Computed values

BaH4O2Br2 in C2/c, (001) surface, 7.6 Å film by DFT-HSE06 -> calculated band gap 5.59 eV
V4N3, (100)-oriented film, about 8 Å thick, with Nb for the outermost V by HISS -> calculated band gap 0.00 eV